Crystal  Case  Functional  Remark  Result
a shorted capacitor of wurtzite AlN (0001) on Pt(111) and under Ti-ended TiN(111)  8 cation planes thick, fcc Pt and rock-salt TiN strained to fit the film, abrupt single-domain model, polarized toward the top interface, at the interface that the polarization points toward  r2SCAN+rVV10  not checked against measurements; an electrode reconstructed; the film reconstructed here  distance along the interface normal from the film's last cations to the 1st electrode layer 2.25 Å; buckling of the interfacial electrode plane 0.00 Å; Bader charge summed over the near half of the electrode, per interface area 4.64 e/nm²; average Bader charge of the film's outermost N atoms -2.41 e; maximum height of the film's N atoms above its outermost cation plane -0.61 Å
β-Si3N4(0001) with 6.0 NH2 and 6.0 NH per nm²  band of the antisymmetric N-H stretch of NH2 bonded to Si (one mode per cell) at the reacting site after the step Ru(dmbd)(CO)3 → Ru(dmbd)(CO)2* + CO (dmbd = 2,3-dimethylbutadiene), 1.5 nm² cell  rev-vdW-DF2  not checked against measurements; the product may have lower forms  IR intensity per cell with the field normal to the surface 0.5 km/mol
clean m-ZrO2(-111)  surface O atom (bonded to 2 Zr, and to B of the adsorbate; level with the adsorbate-free surface's top heavy atom) beside intact adsorbed BCl3, coverage = 0.75/nm2  r2SCAN ΔSCF on r2SCAN+rVV10 geometries  its lab check passed, but had no case like this  O 1s core ionization energy (relative to the vacuum level of the surface with no adsorbate, calibrated using one experimental peak) 535.97 eV; EB(O 1s) − EB(substrate O 1s) 0.82 eV; O 1s CLS in the initial-state approximation, relative to the substrate peak -0.02 eV; final-state contribution to the O 1s core-level shift relative to the substrate peak 0.84 eV
hexagonal La2O3(0001), originally bare, with an adsorbed HF density of 1.7 nm⁻²  A = 1.20 nm² per surface cell  r2SCAN+rVV10  a rebuilt layer, which a real surface needn't reach  Bader charge averaged over added fluorine atoms that each bind 3 La and sit over 0.6 Å below one or more of those -0.85 e; mean bond length d_F–La of an added F atom bound to 3 La with at least one of them over 0.6 Å higher than itself 2.572 Å
beta-silicon carbide  native carbon interstitial, total magnetization (μB): 0 for q = +2, 1 for q = +1  r2SCAN  the carrier changes its orbital on the way; such barriers missed their lab check, and real ones can be far lower  non-radiative electron-capture barrier by Marcus theory, starting from charge state +2 0.15 eV; classical barrier to hole trapping by the defect in charge state +1, from configuration-coordinate curves 0.03 eV; hole capture barrier from Marcus theory (initial charge state +1) 0.03 eV
gas-phase reaction [IrCl(PF3)2]2 → 2 IrCl(PF3)2  -  a collision-limit estimate on ωB97M(2)//PBE0-D3(BJ)  not checked against measurements  upper-limit estimate of log10(k∞ / s⁻¹) at T = 200 °C -8.0; upper-limit estimate of log10(k∞ / s⁻¹) at T = 300 °C -3.1; upper-limit estimate of log10(k∞ / s⁻¹) at T = 400 °C 0.3
rutile (titanium dioxide)  ruthenium-for-titanium substitution, total magnetization (μB): 1 for q = +3, 2 for q = +2  DD-r2SCAN  depends on the cell's size; the host also self-traps holes; such values missed their lab check  vertical optical ionization energy, hole to the valence band, initial charge state +3 1.19 eV
V_O defect in the interface region of HfSiO4 on Si(001)  Si(001)/a-HfSiO4, lower interface (#2), 2.9 Å into the HfSiO4, bonded to 3 Hf  r2SCAN  one site in one model; one charge is only metastable; includes a wider rearrangement of the stack; the carrier is trapped on other atoms nearby; not converged with the cell's size; the same calculation in HSE06 missed its lab check  ε(+1/0) − E_VBM, Si -0.28 eV